Computed values

Sr2Pd3CuGe4 (P-4m2) by r2SCAN (remark: metallic, and in good metals electrons carry most of the heat) -> electronic thermal conductivity by Wiedemann Franz at 300 K 21 W/(m K), bulk over shear modulus 2.91, longitudinal sound speed 4.27 km/s, transverse sound speed 2.07 km/s, mean sound speed 2.33 km/s, Debye temperature 258 K, minimum lattice thermal conductivity 0.65 W/(m K)
Ba2Zn7F18 (P-1) by r2SCAN -> mean Bader basin volume (Ba) 23.3 Å³, mean Bader basin volume (Zn) 8.5 Å³, mean Bader basin volume (F) 13.0 Å³
InIrSe3 (C2), 193Ir Mössbauer spectrum by r2SCAN+rVV10 -> mean isomer shift against Ir metal -0.91 mm/s
C13H11ClN2OPt (P-1) by r2SCAN+rVV10 shifted to the HSE06 gap -> refractive index at long wavelengths 2.12, electronic permittivity 4.50, refractive index at 589 nm 2.62, birefringence at long wavelengths 0.776, birefringence at 589 nm 1.895, onset of direct absorption at 1 per μm 1.79 eV